Calculated properties

alpha-quartz SiO₂, aluminum on the silicon site paired with arsenic on the silicon site, charge +1, spin 1/2, about C1 symmetry, nucleus: O with 1 Si at 1.68 Å and 1 Al at 1.81 Å, with the most spin by DFT-HSE06 (remark: HSE06, which gave the structure, may spread the hole too far) => isotropic ¹⁷O hyperfine coupling a -43.0 MHz, axial ¹⁷O hyperfine coupling b (A∥ = a + 2b) -108 MHz, quadrupole coupling eQVzz/h of ¹⁷O -11.3 MHz, field-gradient asymmetry η 0.68, net spin on the atom (in its Voronoi cell) 0.700 electrons, net s spin on the atom (in its PAW sphere) 0.010 electrons